Q: What does r2SCAN meta-GGA give for Hf3MoAl8 [R3m, no. 160]?
A: The interband part of Im ε(ω) at a photon energy of 0.5 eV is 85, the interband part of Im ε(ω) at a photon energy of 0.75 eV is 42, the interband part of Im ε(ω) at a photon energy of 1 eV is 34, the interband part of Im ε(ω) at a photon energy of 1.25 eV is 29, the interband part of Im ε(ω) at a photon energy of 1.5 eV is 24 and the interband part of Im ε(ω) at a photon energy of 2 eV is 27.

Task: estimate the r2SCAN meta-GGA result for Y6AgSe5 [C2/m, no. 12].
Answer: interband part of Im ε(ω) at a photon energy of 0.5 eV 37, interband part of Im ε(ω) at a photon energy of 0.75 eV 35, interband part of Im ε(ω) at a photon energy of 1 eV 35, interband part of Im ε(ω) at a photon energy of 1.25 eV 29, interband part of Im ε(ω) at a photon energy of 1.5 eV 18 and interband part of Im ε(ω) at a photon energy of 2 eV 7.9

Task: estimate the r2SCAN meta-GGA result for LaNiZn11 [C2/m].
Answer: interband part of Im ε(ω) at a photon energy of 3 eV 14 and interband part of Im ε(ω) at a photon energy of 5 eV 6.4

Task: estimate the r2SCAN meta-GGA result for CaY2Se3 [Immm, no. 71].
Answer: interband part of Im ε(ω) at a photon energy of 0.5 eV 12, interband part of Im ε(ω) at a photon energy of 0.75 eV 23, interband part of Im ε(ω) at a photon energy of 1 eV 6.2, interband part of Im ε(ω) at a photon energy of 1.25 eV 2.7, interband part of Im ε(ω) at a photon energy of 1.5 eV 1.7 and interband part of Im ε(ω) at a photon energy of 2 eV 1.2

Q: What does r2SCAN+rVV10 give for Sn2SbTe [R-3m, no. 166]?
A: The interband part of Im ε(ω) at a photon energy of 3 eV is 9.9 and the interband part of Im ε(ω) at a photon energy of 5 eV is 2.1.

Q: What does r2SCAN meta-GGA give for Cu3Ga [I4/mmm]?
A: The interband part of Im ε(ω) at a photon energy of 0.5 eV is 11, the interband part of Im ε(ω) at a photon energy of 0.75 eV is 9.3, the interband part of Im ε(ω) at a photon energy of 1 eV is 3.2, the interband part of Im ε(ω) at a photon energy of 1.25 eV is 3.0, the interband part of Im ε(ω) at a photon energy of 1.5 eV is 4.5 and the interband part of Im ε(ω) at a photon energy of 2 eV is 6.2.

Task: estimate the r2SCAN meta-GGA result for FeAgGa [P4/nmm].
Answer: interband part of Im ε(ω) at a photon energy of 3 eV 12 and interband part of Im ε(ω) at a photon energy of 5 eV 8.1

Q: What does r2SCAN meta-GGA give for Mg5Pd4Ga [P4/mmm, no. 123]?
A: The interband part of Im ε(ω) at a photon energy of 0.5 eV is 121, the interband part of Im ε(ω) at a photon energy of 0.75 eV is 47, the interband part of Im ε(ω) at a photon energy of 1 eV is 26, the interband part of Im ε(ω) at a photon energy of 1.25 eV is 16, the interband part of Im ε(ω) at a photon energy of 1.5 eV is 13 and the interband part of Im ε(ω) at a photon energy of 2 eV is 11.

Task: estimate the r2SCAN meta-GGA result for C40 NbSi2 [P6422, no. 181].
Answer: interband part of Im ε(ω) at a photon energy of 0.5 eV 37, interband part of Im ε(ω) at a photon energy of 0.75 eV 11, interband part of Im ε(ω) at a photon energy of 1 eV 11, interband part of Im ε(ω) at a photon energy of 1.25 eV 13, interband part of Im ε(ω) at a photon energy of 1.5 eV 17 and interband part of Im ε(ω) at a photon energy of 2 eV 17

Task: estimate the r2SCAN+U result for MnPaGe2O8 [I-4m2, no. 119].
Answer: interband part of Im ε(ω) at a photon energy of 0.5 eV 2.1, interband part of Im ε(ω) at a photon energy of 0.75 eV 3.9, interband part of Im ε(ω) at a photon energy of 1 eV 5.2, interband part of Im ε(ω) at a photon energy of 1.25 eV 4.6, interband part of Im ε(ω) at a photon energy of 1.5 eV 2.7 and interband part of Im ε(ω) at a photon energy of 2 eV 0.85

Task: estimate the r2SCAN meta-GGA result for Sc5PdPt4 [P4/mmm, no. 123].
Answer: interband part of Im ε(ω) at a photon energy of 0.5 eV 16, interband part of Im ε(ω) at a photon energy of 0.75 eV 7.8, interband part of Im ε(ω) at a photon energy of 1 eV 8.9, interband part of Im ε(ω) at a photon energy of 1.25 eV 9.5, interband part of Im ε(ω) at a photon energy of 1.5 eV 6.8 and interband part of Im ε(ω) at a photon energy of 2 eV 6.5

Q: What does r2SCAN meta-GGA give for Hf5In2Al [I4/mmm, no. 139]?
A: The interband part of Im ε(ω) at a photon energy of 0.5 eV is 61, the interband part of Im ε(ω) at a photon energy of 0.75 eV is 40, the interband part of Im ε(ω) at a photon energy of 1 eV is 35, the interband part of Im ε(ω) at a photon energy of 1.25 eV is 31, the interband part of Im ε(ω) at a photon energy of 1.5 eV is 22 and the interband part of Im ε(ω) at a photon energy of 2 eV is 20.

Task: estimate the r2SCAN meta-GGA result for Ti3MoC4 [I4/mmm].
Answer: interband part of Im ε(ω) at a photon energy of 3 eV 21 and interband part of Im ε(ω) at a photon energy of 5 eV 12

Q: What does r2SCAN meta-GGA give for BaPdZn2Ga [Imm2, no. 44]?
A: The interband part of Im ε(ω) at a photon energy of 3 eV is 6.8 and the interband part of Im ε(ω) at a photon energy of 5 eV is 5.1.

Q: What does r2SCAN meta-GGA give for Sc2Pd2In [Immm, no. 71]?
A: The interband part of Im ε(ω) at a photon energy of 3 eV is 12 and the interband part of Im ε(ω) at a photon energy of 5 eV is 8.5.

Task: estimate the r2SCAN+rVV10 result for In2Sn2Bi [P-3m1].
Answer: interband part of Im ε(ω) at a photon energy of 3 eV 7.9 and interband part of Im ε(ω) at a photon energy of 5 eV 1.6

Q: What does r2SCAN meta-GGA give for Ti3NbIn2C2 [P3m1]?
A: The interband part of Im ε(ω) at a photon energy of 3 eV is 15 and the interband part of Im ε(ω) at a photon energy of 5 eV is 13.

Task: estimate the r2SCAN meta-GGA result for YPt6Ge [P4/mmm].
Answer: interband part of Im ε(ω) at a photon energy of 3 eV 19 and interband part of Im ε(ω) at a photon energy of 5 eV 9.2

Task: estimate the r2SCAN meta-GGA result for ScCu4 [I4/m, no. 87].
Answer: interband part of Im ε(ω) at a photon energy of 3 eV 12 and interband part of Im ε(ω) at a photon energy of 5 eV 8.5

Task: estimate the r2SCAN meta-GGA result for Zr6AuIn [P4/mmm].
Answer: interband part of Im ε(ω) at a photon energy of 3 eV 11 and interband part of Im ε(ω) at a photon energy of 5 eV 6.1

Q: What does r2SCAN meta-GGA give for V2SiC [P63/mmc, no. 194]?
A: The interband part of Im ε(ω) at a photon energy of 0.5 eV is 41, the interband part of Im ε(ω) at a photon energy of 0.75 eV is 33, the interband part of Im ε(ω) at a photon energy of 1 eV is 22, the interband part of Im ε(ω) at a photon energy of 1.25 eV is 31, the interband part of Im ε(ω) at a photon energy of 1.5 eV is 43 and the interband part of Im ε(ω) at a photon energy of 2 eV is 19.

Task: estimate the r2SCAN meta-GGA result for Sr3Ir8B6 [Fmmm, no. 69].
Answer: interband part of Im ε(ω) at a photon energy of 3 eV 13 and interband part of Im ε(ω) at a photon energy of 5 eV 8.1

Task: estimate the r2SCAN meta-GGA result for Sr2Ag3AuZn4 [P-4m2, no. 115].
Answer: interband part of Im ε(ω) at a photon energy of 0.5 eV 59, interband part of Im ε(ω) at a photon energy of 0.75 eV 40, interband part of Im ε(ω) at a photon energy of 1 eV 35, interband part of Im ε(ω) at a photon energy of 1.25 eV 33, interband part of Im ε(ω) at a photon energy of 1.5 eV 20 and interband part of Im ε(ω) at a photon energy of 2 eV 12

Q: What does r2SCAN meta-GGA give for ScAg4Sn [P6/mmm, no. 191]?
A: The interband part of Im ε(ω) at a photon energy of 3 eV is 11 and the interband part of Im ε(ω) at a photon energy of 5 eV is 5.5.

Task: estimate the r2SCAN meta-GGA result for La3Rh4Ge2 [C2/m, no. 12].
Answer: interband part of Im ε(ω) at a photon energy of 0.5 eV 41, interband part of Im ε(ω) at a photon energy of 0.75 eV 33, interband part of Im ε(ω) at a photon energy of 1 eV 27, interband part of Im ε(ω) at a photon energy of 1.25 eV 28, interband part of Im ε(ω) at a photon energy of 1.5 eV 28 and interband part of Im ε(ω) at a photon energy of 2 eV 22

Task: estimate the r2SCAN meta-GGA result for AgGa8Al6 [P-3, no. 147].
Answer: interband part of Im ε(ω) at a photon energy of 0.5 eV 263, interband part of Im ε(ω) at a photon energy of 0.75 eV 118, interband part of Im ε(ω) at a photon energy of 1 eV 81, interband part of Im ε(ω) at a photon energy of 1.25 eV 50, interband part of Im ε(ω) at a photon energy of 1.5 eV 36 and interband part of Im ε(ω) at a photon energy of 2 eV 27

Task: estimate the r2SCAN meta-GGA result for ScZr2Sn [P4/mmm, no. 123].
Answer: interband part of Im ε(ω) at a photon energy of 3 eV 12 and interband part of Im ε(ω) at a photon energy of 5 eV 11

Task: estimate the r2SCAN meta-GGA result for NbZn3Al3 [R-3m, no. 166].
Answer: interband part of Im ε(ω) at a photon energy of 0.5 eV 35, interband part of Im ε(ω) at a photon energy of 0.75 eV 34, interband part of Im ε(ω) at a photon energy of 1 eV 19, interband part of Im ε(ω) at a photon energy of 1.25 eV 9.9, interband part of Im ε(ω) at a photon energy of 1.5 eV 8.5 and interband part of Im ε(ω) at a photon energy of 2 eV 12

Q: What does r2SCAN meta-GGA give for TiTaPd2 [P4/mmm]?
A: The interband part of Im ε(ω) at a photon energy of 3 eV is 12 and the interband part of Im ε(ω) at a photon energy of 5 eV is 12.

Task: estimate the r2SCAN meta-GGA result for Sc2CoNiAl4 [Amm2, no. 38].
Answer: interband part of Im ε(ω) at a photon energy of 3 eV 11 and interband part of Im ε(ω) at a photon energy of 5 eV 9.8

Task: estimate the r2SCAN meta-GGA result for MgZnSn [P63mc, no. 186].
Answer: interband part of Im ε(ω) at a photon energy of 3 eV 24 and interband part of Im ε(ω) at a photon energy of 5 eV 3.5

Q: What does r2SCAN meta-GGA give for Y2GaSi3 [Imm2, no. 44]?
A: The interband part of Im ε(ω) at a photon energy of 0.5 eV is 76, the interband part of Im ε(ω) at a photon energy of 0.75 eV is 40, the interband part of Im ε(ω) at a photon energy of 1 eV is 33, the interband part of Im ε(ω) at a photon energy of 1.25 eV is 29, the interband part of Im ε(ω) at a photon energy of 1.5 eV is 23 and the interband part of Im ε(ω) at a photon energy of 2 eV is 20.